DFT results

GaRu₂Y₃ (P4/mmm) by DFT (r2SCAN) → unscreened plasma energy of free electrons 5.29 eV, least unscreened plasma energy over polarisations 4.34 eV, lowest plasmon 12.78 eV, plasmonic quality −ε1/ε2 at 633 nm 0.16, sunlight absorbed by an opaque piece 44 %, daylight through a 10 nm film 33 %
Pd₅SbZr (P4/mmm) by DFT (r2SCAN) → unscreened plasma energy of free electrons 2.47 eV, least unscreened plasma energy over polarisations 2.13 eV, sunlight absorbed by an opaque piece 41 %, daylight through a 10 nm film 13 %, width of hyperbolic range 0.00 eV, mean interband ε2 from 800 to 2500 nm 36
Al₇La₃Ni₂ (R3̄m) by DFT (r2SCAN) → unscreened plasma energy of free electrons 3.83 eV, least unscreened plasma energy over polarisations 3.66 eV, lowest plasmon 13.63 eV, sunlight absorbed by an opaque piece 39 %, daylight through a 10 nm film 17 %, width of hyperbolic range 0.00 eV
CuSc6Se3S2 (C2/m) by DFT (r2SCAN) → unscreened plasma energy of free electrons 2.53 eV, least unscreened plasma energy over polarisations 2.46 eV, lowest plasmon 18.31 eV, plasmonic quality −ε1/ε2 at 633 nm 0.16, sunlight absorbed by an opaque piece 53 %, daylight through a 10 nm film 53 %
CaFeLa₃ (Pm3̄m) by DFT (r2SCAN) → unscreened plasma energy of free electrons 2.32 eV, lowest plasmon 9.69 eV, plasmonic quality −ε1/ε2 at 633 nm 0.24, sunlight absorbed by an opaque piece 39 %, daylight through a 10 nm film 26 %, mean interband ε2 from 800 to 2500 nm 40
L12 Al₃Dy by DFT (r2SCAN) → unscreened plasma energy of free electrons 6.03 eV, lowest plasmon 15.18 eV, sunlight absorbed by an opaque piece 40 %, daylight through a 10 nm film 12 %, mean interband ε2 from 800 to 2500 nm 11
GaMn₂V₂ (I4mm) by DFT (r2SCAN) → unscreened plasma energy of free electrons 3.13 eV, least unscreened plasma energy over polarisations 0.77 eV, lowest plasmon 15.72 eV, sunlight absorbed by an opaque piece 48 %, daylight through a 10 nm film 18 %, width of hyperbolic range 0.23 eV
CaRh2Ge2 (I4/mmm) by DFT (r2SCAN) → unscreened plasma energy of free electrons 4.36 eV, least unscreened plasma energy over polarisations 3.83 eV, lowest plasmon 14.58 eV, sunlight absorbed by an opaque piece 47 %, daylight through a 10 nm film 32 %, width of hyperbolic range 0.00 eV
Rh₉SrY₂ (R3̄m) by DFT (r2SCAN) → unscreened plasma energy of free electrons 3.58 eV, least unscreened plasma energy over polarisations 3.06 eV, lowest plasmon 9.80 eV, plasmonic quality −ε1/ε2 at 633 nm 0.46, sunlight absorbed by an opaque piece 32 %, daylight through a 10 nm film 18 %
AuPbPr (P6₃/mmc) by DFT (r2SCAN) → unscreened plasma energy of free electrons 2.60 eV, least unscreened plasma energy over polarisations 1.73 eV, lowest plasmon 10.92 eV, plasmonic quality −ε1/ε2 at 633 nm 0.17, sunlight absorbed by an opaque piece 44 %, daylight through a 10 nm film 30 %
Cu₂Ge₂Np (I4/mmm) by DFT (r2SCAN) → unscreened plasma energy of free electrons 3.86 eV, lowest plasmon 15.76 eV, sunlight absorbed by an opaque piece 46 %, daylight through a 10 nm film 26 %, mean interband ε2 from 800 to 2500 nm 28
Hf₂Rh₅Sc (Pbam) by DFT (r2SCAN) → unscreened plasma energy of free electrons 3.28 eV, least unscreened plasma energy over polarisations 2.40 eV, lowest plasmon 10.84 eV, sunlight absorbed by an opaque piece 44 %, daylight through a 10 nm film 22 %, width of hyperbolic range 0.00 eV